{"formula": "ordered Ga0.125Al0.875N", "sg": "Cm", "case": "substitutional iron on the gallium site (Fe(Ga)), ordered compound, μ_i set to the pure elements", "xc": "HSE06", "remark": "a hybrid suits this metal reservoir poorly; not checked against measurements", "formation energy with Fermi level in mid gap [eV]": 1.11, "most stable charge with Fermi level in mid gap [e]": 0.00, "formation energy with Fermi level at valence band top (charge +1) [eV]": 0.76, "formation energy with Fermi level at valence band top (charge 0) [eV]": 1.11, "formation energy with Fermi level at valence band top (charge -1) [eV]": 4.40}
{"formula": "α-AlF3", "sg": "R-3c", "case": "interstitial Ti, with the pure elements as reservoirs", "xc": "rev-vdW-DF2 with HSE06 band edges", "remark": "a lower state may be missing; an unsure finite-size correction; not checked against measurements", "formation energy with Fermi level in mid gap [eV]": 1.28, "most stable charge with Fermi level in mid gap [e]": 2}
{"formula": "rhombohedral perovskite lanthanum aluminium oxide", "case": "substitutional antimony on the lanthanum site (Sb(La)), μ_i = μ_i(pure element) for every species", "xc": "HSE06", "remark": "a hybrid suits this metal reservoir poorly; not checked against measurements", "formation energy with Fermi level in mid gap [eV]": 7.47, "most stable charge with Fermi level in mid gap [e]": 0.00, "formation energy with Fermi level at valence band top (charge +2) [eV]": 4.55, "formation energy with Fermi level at valence band top (charge 0) [eV]": 7.47}
{"formula": "fluorite calcium difluoride", "case": "zinc interstitial (Zn(i)), μ_i = μ_i(pure element) for every species", "xc": "r2SCAN with HSE06 band edges", "remark": "a lower state may be missing; not checked against measurements", "formation energy with Fermi level in mid gap [eV]": 2.19, "most stable charge with Fermi level in mid gap [e]": 2}
{"formula": "diamond-cubic germanium", "case": "boron interstitial (B(i)), μ_i = μ_i(pure element) for every species", "xc": "rev-vdW-DF2 with HSE06 band edges", "remark": "an unsure finite-size correction; a lower state may be missing; the guest may have taken a host atom's site; not checked against measurements", "formation energy with Fermi level in mid gap [eV]": 3.45, "most stable charge with Fermi level in mid gap [e]": 1}
{"formula": "ferroelectric LiTaO3", "sg": "R3c", "case": "Zr on Li's site, with the pure elements as reservoirs", "xc": "rev-vdW-DF2 with HSE06 band edges", "remark": "not checked against measurements", "formation energy with Fermi level in mid gap [eV]": -4.07, "most stable charge with Fermi level in mid gap [e]": 3}
{"formula": "2H-MoTe2", "sg": "P63/mmc", "case": "As on Te's site, with the pure elements as reservoirs", "xc": "HSE06", "remark": "not checked against measurements", "formation energy with Fermi level in mid gap [eV]": 0.55, "most stable charge with Fermi level in mid gap [e]": -1, "formation energy with Fermi level at valence band top (charge 0) [eV]": 0.88, "formation energy with Fermi level at valence band top (charge -1) [eV]": 1.15}
{"formula": "zinc-blende aluminium arsenide", "sg": "F-43m", "case": "substitutional boron on the arsenic site (B(As)), μ_i = μ_i(pure element) for every species", "xc": "rev-vdW-DF2 with HSE06 band edges", "remark": "not checked against measurements", "formation energy with Fermi level in mid gap [eV]": 2.87, "most stable charge with Fermi level in mid gap [e]": -2}
{"formula": "α-germanium(II) telluride", "case": "substitutional tin on the germanium site (Sn(Ge)), μ_i = μ_i(pure element) for every species", "xc": "HSE06", "remark": "not checked against measurements", "formation energy with Fermi level in mid gap [eV]": -0.26, "most stable charge with Fermi level in mid gap [e]": 0.00, "formation energy with Fermi level at valence band top (charge 0) [eV]": -0.26}
{"formula": "4H-carborundum", "case": "substitutional cadmium on the carbon site (Cd(C)), Wyckoff position 2b, coordinated by 4 Si at an average distance of 1.88 Å, chemical potentials referenced to the elemental phases (Δμ_i = 0)", "xc": "r2SCAN with HSE06 band edges", "remark": "not converged with the cell's size; not checked against measurements", "formation energy with Fermi level in mid gap [eV]": 9.65, "most stable charge with Fermi level in mid gap [e]": 1}
{"formula": "sapphire (aluminum(III) oxide)", "case": "substitutional boron on the oxygen site (B(O)), μ_i = μ_i(pure element) for every species", "xc": "r2SCAN with HSE06 band edges", "remark": "not checked against measurements", "formation energy with Fermi level in mid gap [eV]": 10.68, "most stable charge with Fermi level in mid gap [e]": 2}
{"formula": "BN (boron nitride)", "sg": "F-43m", "case": "ruthenium interstitial (Ru(i)), μ_i = μ_i(pure element) for every species", "xc": "HSE06", "remark": "a lower state may be missing; a hybrid suits this metal reservoir poorly; not checked against measurements", "formation energy with Fermi level in mid gap [eV]": 17.00, "most stable charge with Fermi level in mid gap [e]": 2, "formation energy with Fermi level at valence band top (charge +2) [eV]": 11.21, "formation energy with Fermi level at valence band top (charge +1) [eV]": 14.83}
{"formula": "ZnInGaO4 (IGZO)", "sg": "R3m", "case": "substitutional zirconium on the gallium site (Zr(Ga)), μ_i = μ_i(pure element) for every species", "xc": "r2SCAN with HSE06 band edges", "remark": "not checked against measurements", "formation energy with Fermi level in mid gap [eV]": -4.63, "most stable charge with Fermi level in mid gap [e]": 1}
{"formula": "Al7BN8", "sg": "Cm", "case": "chlorine interstitial (Cl(i)), ordered compound, μ_i set to the pure elements", "xc": "rev-vdW-DF2 with HSE06 band edges", "remark": "a lower state may be missing; the guest may have taken a host atom's site; not checked against measurements", "formation energy with Fermi level in mid gap [eV]": 3.29, "most stable charge with Fermi level in mid gap [e]": 1}
{"formula": "cuprite red copper oxide", "case": "substitutional potassium on the copper site (K(Cu)), μ_i = μ_i(pure element) for every species", "xc": "rev-vdW-DF2 with HSE06 band edges", "remark": "not converged with the cell's size; not checked against measurements", "formation energy with Fermi level in mid gap [eV]": -0.69, "most stable charge with Fermi level in mid gap [e]": 0.00}
{"formula": "trigonal Te", "sg": "P3121", "case": "interstitial C, with the pure elements as reservoirs", "xc": "HSE06", "remark": "an unsure finite-size correction; a lower state may be missing; not checked against measurements", "formation energy with Fermi level in mid gap [eV]": 4.57, "most stable charge with Fermi level in mid gap [e]": -1, "formation energy with Fermi level at valence band top (charge +2) [eV]": 4.31, "formation energy with Fermi level at valence band top (charge +1) [eV]": 4.42, "formation energy with Fermi level at valence band top (charge 0) [eV]": 4.62, "formation energy with Fermi level at valence band top (charge -1) [eV]": 4.93}
{"formula": "ordered Sc0.125Al0.875N", "sg": "Cm", "case": "substitutional tin on the scandium site (Sn(Sc)), ordered compound, μ_i set to the pure elements", "xc": "HSE06", "remark": "a hybrid suits this metal reservoir poorly; not checked against measurements", "formation energy with Fermi level in mid gap [eV]": 3.88, "most stable charge with Fermi level in mid gap [e]": 1, "formation energy with Fermi level at valence band top (charge +1) [eV]": 1.19, "formation energy with Fermi level at valence band top (charge -1) [eV]": 10.54}
{"formula": "ordered Ga0.25Al0.75P", "sg": "P-43m", "case": "substitutional bismuth on the phosphorus site (Bi(P)), ordered compound, μ_i set to the pure elements", "xc": "r2SCAN with HSE06 band edges", "remark": "not checked against measurements", "formation energy with Fermi level in mid gap [eV]": 2.19, "most stable charge with Fermi level in mid gap [e]": 0.00}
{"formula": "zinc-blende Ge0.5Si0.5", "case": "substitutional tin on the silicon site (Sn(Si)), μ_i = μ_i(pure element) for every species", "xc": "rev-vdW-DF2 with HSE06 band edges", "remark": "not checked against measurements", "formation energy with Fermi level in mid gap [eV]": 0.48, "most stable charge with Fermi level in mid gap [e]": 0.00}
{"formula": "ferroelectric orthorhombic zirconium(IV) oxide", "case": "substitutional arsenic on the zirconium site (As(Zr)), μ_i = μ_i(pure element) for every species", "xc": "r2SCAN with HSE06 band edges", "remark": "not checked against measurements", "formation energy with Fermi level in mid gap [eV]": 8.33, "most stable charge with Fermi level in mid gap [e]": -1}
{"formula": "alpha-tin(II) oxide", "sg": "P4/nmm", "case": "cobalt interstitial (Co(i)), μ_i = μ_i(pure element) for every species", "xc": "rev-vdW-DF2 with HSE06 band edges", "remark": "an unsure finite-size correction; a lower state may be missing; not checked against measurements", "formation energy with Fermi level in mid gap [eV]": 2.70, "most stable charge with Fermi level in mid gap [e]": 1}
{"formula": "rutile titanium(IV) oxide", "case": "substitutional gold on the titanium site (Au(Ti)), μ_i = μ_i(pure element) for every species", "xc": "HSE06", "remark": "a hybrid suits this metal reservoir poorly; not checked against measurements", "formation energy with Fermi level in mid gap [eV]": 11.27, "most stable charge with Fermi level in mid gap [e]": -1, "formation energy with Fermi level at valence band top (charge +1) [eV]": 9.73, "formation energy with Fermi level at valence band top (charge -1) [eV]": 12.97, "formation energy with Fermi level at valence band top (charge -2) [eV]": 15.28, "formation energy with Fermi level at valence band top (charge -3) [eV]": 17.84}
{"formula": "cubic indium monoarsenide", "sg": "F-43m", "case": "substitutional ruthenium on the indium site (Ru(In)), μ_i = μ_i(pure element) for every species", "xc": "rev-vdW-DF2 with HSE06 band edges", "remark": "not checked against measurements", "formation energy with Fermi level in mid gap [eV]": 1.55, "most stable charge with Fermi level in mid gap [e]": 1}
{"formula": "zinc-blende cadmium monosulfide", "sg": "F-43m", "case": "substitutional ruthenium on the cadmium site (Ru(Cd)), μ_i = μ_i(pure element) for every species", "xc": "rev-vdW-DF2 with HSE06 band edges", "remark": "not checked against measurements", "formation energy with Fermi level in mid gap [eV]": 2.78, "most stable charge with Fermi level in mid gap [e]": 1}